Calculated properties

hybrid DFT (HSE06) run on triclinic PuNpLi₂Br₈ (P-1) finished: computed band gap = 2.59 eV
GW (G₀W₀@r²SCAN) run on wollastonite (CaSiO3) (P-1) finished: computed band gap = 8.07 eV
hybrid DFT (HSE06) run on monoclinic Tl₂KF₈ (C2/m) finished: computed band gap = 3.21 eV
hybrid DFT (HSE06) run on CuZnSi2O6 (C2/c) finished: computed band gap = 3.94 eV
hybrid DFT (HSE06) run on monoclinic ThAg₂Br₈ (C2/m) finished: computed band gap = 2.72 eV
hybrid DFT (HSE06) run on cubic La₆Sb₄O₁₂Te₃ (Fd-3m) finished: computed band gap = 1.12 eV
r²SCAN+rVV10 run on K2ZnI4 (P21) finished: computed band gap = 3.74 eV
DFT (r2SCAN) run on tetragonal Zn₄PtSr₂Ge₃ (P-4m2) finished: computed band gap = 0.00 eV
hybrid DFT (HSE06) run on cubic CrNaRb₂H₆ (Fm-3m) finished: computed band gap = 4.54 eV
DFT (r2SCAN) run on tetragonal Al₂RhV (P4/mmm) finished: computed band gap = 0.00 eV
r²SCAN+rVV10 run on Cs3KAu2H6 (P-3m1) finished: computed band gap = 2.18 eV
hybrid DFT (HSE06) run on monoclinic LuLi₃Br₆ (C2) finished: computed band gap = 5.70 eV
hybrid DFT (HSE06) run on tetragonal CuNaTe₂Se₄ (I-42m) finished: computed band gap = 0.00 eV
hybrid DFT (HSE06) run on rhombohedral TcY₃K₃O₈ (R-3m) finished: computed band gap = 3.45 eV
DFT (r2SCAN) run on monoclinic ordered Sr₀.₂Ca₀.₈S (C2/m) finished: computed band gap = 2.82 eV
hybrid DFT (HSE06) run on rhombohedral AgNaF₆ (R-3) finished: computed band gap = 3.68 eV